DFT results

Compound	System	Theory	Remark	Result
hydroxylated α-cristobalite SiO2(101) (single silanols, 4.9 OH/nm²)	band of the Si-O stretch of OH bonded to Si (mixed with the bend of OH bonded to Si; motion of the slab's own bonds; the higher in wavenumber of 2 such; one mode per cell) at the reacting site before the step Zr-O-H* + Hf(NMe2)4 → Zr-O-Hf(NMe2)3* + HNMe2 (earlier: ZrCl4 binds at O-H and loses Cl as HCl, then H2O replaces the grafted group's Cl with OH, releasing HCl (three times)), 1.6 nm² cell	GGA-PBEsol	-	average bond length for the stretching mode 1.621 angstrom
β-Si3N4(0001) with 6.0 NH2/nm² and 6.0 NH/nm²	band of the C-H stretch of CH bonded to two C and Ru (the lower in wavenumber of 2 such; 2 modes per cell) at the reacting site after the step Ru(chd)(CO)3 → Ru(chd)(CO)2* + CO (chd = 1,3-cyclohexadiene), 1.5 nm² cell	GGA-PBEsol	the product may have lower forms	average bond length for the stretching mode 1.098 angstrom
amorphous InGaZnO4 with 6.9 OH per nm²	band of the C-C stretch of CH3 bonded to C (mixed with the rock of CH3 bonded to C; the 2nd highest in wavenumber of 3 such; one mode per cell) at the reacting site before the step O-H* + O-SiH2(NHtBu)* → (O)2SiH2* + tBuNH2 (earlier: SiH2(NHtBu)2 binds at O-H and loses NHtBu as tBuNH2), 1.2 nm² cell	r²SCAN+rVV10	one small patch, and a learned potential made the glass	average bond length for the stretching mode 1.532 angstrom; Cartesian force constant of the bonded pair projected onto the bond axis 16.3 eV/Å²; relative weight of the specified vibration in the band 46 %